{"formula": "EuHfF7", "sg": "P21", "xc": "PBEsol with Hubbard-I f levels", "theoretical gap in the Hubbard-I limit, where it is zero or a 4f level sets it [eV]": 5.1}